compound & symmetry & method & result \\
\hline
tetragonal RuCoYP$_2$ & #119 & DFT (r2SCAN) & imaginary part of the interband dielectric function at 3 eV 12; imaginary part of the interband dielectric function at 5 eV 8.6 \\
orthorhombic Zn$_5$Ag$_6$Mg & #71 & DFT (r2SCAN) & imaginary part of the interband dielectric function at 0.5 eV 51; imaginary part of the interband dielectric function at 0.75 eV 12; imaginary part of the interband dielectric function at 1 eV 4.2; imaginary part of the interband dielectric function at 1.25 eV 2.1; imaginary part of the interband dielectric function at 1.5 eV 1.3; imaginary part of the interband dielectric function at 2 eV 3.7 \\
tetragonal In$_2$NbHf$_5$ & #139 & DFT (r2SCAN) & imaginary part of the interband dielectric function at 3 eV 15; imaginary part of the interband dielectric function at 5 eV 11 \\
hexagonal Sn$_2$Al$_3$CuCa$_3$ & #189 & DFT (r2SCAN) & imaginary part of the interband dielectric function at 3 eV 14; imaginary part of the interband dielectric function at 5 eV 5.4 \\
Sr2InAl7 & P-4m2 & DFT (r2SCAN) & imaginary part of the interband dielectric function at 0.5 eV 27; imaginary part of the interband dielectric function at 0.75 eV 19; imaginary part of the interband dielectric function at 1 eV 19; imaginary part of the interband dielectric function at 1.25 eV 17; imaginary part of the interband dielectric function at 1.5 eV 25; imaginary part of the interband dielectric function at 2 eV 33 \\
tetragonal Zn$_2$Rh$_3$W & #123 & DFT (r2SCAN) & imaginary part of the interband dielectric function at 3 eV 16; imaginary part of the interband dielectric function at 5 eV 9.0 \\
tetragonal SnIr$_4$Sr$_2$Sb$_3$ & #115 & DFT (r2SCAN) & imaginary part of the interband dielectric function at 0.5 eV 59; imaginary part of the interband dielectric function at 0.75 eV 54; imaginary part of the interband dielectric function at 1 eV 32; imaginary part of the interband dielectric function at 1.25 eV 28; imaginary part of the interband dielectric function at 1.5 eV 20; imaginary part of the interband dielectric function at 2 eV 12 \\
orthorhombic InSc$_3$O & #74 & DFT (r2SCAN) & imaginary part of the interband dielectric function at 3 eV 9.5; imaginary part of the interband dielectric function at 5 eV 7.9 \\
tetragonal CoLa$_2$CaSr & #123 & DFT (r2SCAN) & imaginary part of the interband dielectric function at 3 eV 8.0; imaginary part of the interband dielectric function at 5 eV 2.9 \\
trigonal Pt$_2$Pd$_3$Mg$_4$ & #164 & DFT (r2SCAN) & imaginary part of the interband dielectric function at 3 eV 8.7; imaginary part of the interband dielectric function at 5 eV 4.8 \\
tetragonal RhRuLaAs$_2$ & #119 & DFT (r2SCAN) & imaginary part of the interband dielectric function at 0.5 eV 52; imaginary part of the interband dielectric function at 0.75 eV 25; imaginary part of the interband dielectric function at 1 eV 19; imaginary part of the interband dielectric function at 1.25 eV 18; imaginary part of the interband dielectric function at 1.5 eV 18; imaginary part of the interband dielectric function at 2 eV 18 \\
hexagonal RhAlO$_2$ & #194 & DFT (r2SCAN) & imaginary part of the interband dielectric function at 3 eV 4.3; imaginary part of the interband dielectric function at 5 eV 1.8 \\
cubic intermetallic Er$_4$NiGa$_{12}$ & #229 & DFT (r2SCAN) & imaginary part of the interband dielectric function at 3 eV 19; imaginary part of the interband dielectric function at 5 eV 7.3 \\
HfPtAu & I4mm & DFT (r2SCAN) & imaginary part of the interband dielectric function at 3 eV 15; imaginary part of the interband dielectric function at 5 eV 17 \\
tetragonal Mo$_4$VSi$_3$ & #140 & DFT (r2SCAN) & imaginary part of the interband dielectric function at 3 eV 21; imaginary part of the interband dielectric function at 5 eV 11 \\
Ni2MnAl & Fm-3m & DFT (r2SCAN) & imaginary part of the interband dielectric function at 0.5 eV 6.6; imaginary part of the interband dielectric function at 0.75 eV 8.5; imaginary part of the interband dielectric function at 1 eV 9.2; imaginary part of the interband dielectric function at 1.25 eV 3.8; imaginary part of the interband dielectric function at 1.5 eV 5.6; imaginary part of the interband dielectric function at 2 eV 12 \\
Sc2AgAu4Al & R-3m & DFT (r2SCAN) & imaginary part of the interband dielectric function at 3 eV 8.4; imaginary part of the interband dielectric function at 5 eV 8.5 \\
monoclinic Ga$_2$Pt$_3$Ge & #11 & DFT (r2SCAN) & imaginary part of the interband dielectric function at 0.5 eV 52; imaginary part of the interband dielectric function at 0.75 eV 31; imaginary part of the interband dielectric function at 1 eV 28; imaginary part of the interband dielectric function at 1.25 eV 29; imaginary part of the interband dielectric function at 1.5 eV 26; imaginary part of the interband dielectric function at 2 eV 21 \\
tetragonal InMg$_2$BaSi & #107 & DFT (r2SCAN) & imaginary part of the interband dielectric function at 0.5 eV 9.8; imaginary part of the interband dielectric function at 0.75 eV 7.4; imaginary part of the interband dielectric function at 1 eV 16; imaginary part of the interband dielectric function at 1.25 eV 20; imaginary part of the interband dielectric function at 1.5 eV 21; imaginary part of the interband dielectric function at 2 eV 19 \\
In3Ga2Bi4 & C2/m & r2SCAN+rVV10 & imaginary part of the interband dielectric function at 3 eV 12; imaginary part of the interband dielectric function at 5 eV 4.1 \\
tetragonal Ga$_2$Cu$_2$IrNiTi$_2$ & #115 & DFT (r2SCAN) & imaginary part of the interband dielectric function at 3 eV 15; imaginary part of the interband dielectric function at 5 eV 11 \\
monoclinic Y$_4$Sr$_3$S$_8$ & #12 & r2SCAN+rVV10 & imaginary part of the interband dielectric function at 3 eV 0.16; imaginary part of the interband dielectric function at 5 eV 4.0 \\
tetragonal ZnTiSc$_2$C & #123 & DFT (r2SCAN) & imaginary part of the interband dielectric function at 3 eV 14; imaginary part of the interband dielectric function at 5 eV 10 \\
tetragonal Al$_2$Pt$_9$Ti & #123 & DFT (r2SCAN) & imaginary part of the interband dielectric function at 3 eV 21; imaginary part of the interband dielectric function at 5 eV 5.7 \\
trigonal Ga$_2$CaSi$_2$ & #164 & DFT (r2SCAN) & imaginary part of the interband dielectric function at 0.5 eV 6.8; imaginary part of the interband dielectric function at 0.75 eV 1.8; imaginary part of the interband dielectric function at 1 eV 2.0; imaginary part of the interband dielectric function at 1.25 eV 4.0; imaginary part of the interband dielectric function at 1.5 eV 16; imaginary part of the interband dielectric function at 2 eV 19 \\
AuBe5-type Cu$_5$Gd & - & DFT (r2SCAN) & imaginary part of the interband dielectric function at 0.5 eV 154; imaginary part of the interband dielectric function at 0.75 eV 56; imaginary part of the interband dielectric function at 1 eV 24; imaginary part of the interband dielectric function at 1.25 eV 11; imaginary part of the interband dielectric function at 1.5 eV 10; imaginary part of the interband dielectric function at 2 eV 22 \\
hexagonal ZnTi$_4$GeN$_2$ & #187 & DFT (r2SCAN) & imaginary part of the interband dielectric function at 0.5 eV 69; imaginary part of the interband dielectric function at 0.75 eV 56; imaginary part of the interband dielectric function at 1 eV 46; imaginary part of the interband dielectric function at 1.25 eV 32; imaginary part of the interband dielectric function at 1.5 eV 26; imaginary part of the interband dielectric function at 2 eV 18 \\
rhombohedral Y$_3$LaSr$_3$Te$_8$ & #166 & r2SCAN+rVV10 & imaginary part of the interband dielectric function at 0.5 eV 4.2; imaginary part of the interband dielectric function at 0.75 eV 0.67; imaginary part of the interband dielectric function at 1 eV 0.33; imaginary part of the interband dielectric function at 1.25 eV 0.61; imaginary part of the interband dielectric function at 1.5 eV 0.48; imaginary part of the interband dielectric function at 2 eV 0.90 \\
Ba2Sr2Pt & P4/mmm & DFT (r2SCAN) & imaginary part of the interband dielectric function at 3 eV 5.2; imaginary part of the interband dielectric function at 5 eV 2.1 \\
ZrZn2Ge & I4/mmm & DFT (r2SCAN) & imaginary part of the interband dielectric function at 0.5 eV 30; imaginary part of the interband dielectric function at 0.75 eV 22; imaginary part of the interband dielectric function at 1 eV 23; imaginary part of the interband dielectric function at 1.25 eV 27; imaginary part of the interband dielectric function at 1.5 eV 28; imaginary part of the interband dielectric function at 2 eV 27 \\
FeB-type MnB & Pnma & DFT (r2SCAN) & imaginary part of the interband dielectric function at 0.5 eV 45; imaginary part of the interband dielectric function at 0.75 eV 38; imaginary part of the interband dielectric function at 1 eV 40; imaginary part of the interband dielectric function at 1.25 eV 38; imaginary part of the interband dielectric function at 1.5 eV 35; imaginary part of the interband dielectric function at 2 eV 26 \\
Hf5Al2C3 & R-3m & DFT (r2SCAN) & imaginary part of the interband dielectric function at 0.5 eV 34; imaginary part of the interband dielectric function at 0.75 eV 27; imaginary part of the interband dielectric function at 1 eV 18; imaginary part of the interband dielectric function at 1.25 eV 19; imaginary part of the interband dielectric function at 1.5 eV 16; imaginary part of the interband dielectric function at 2 eV 16 \\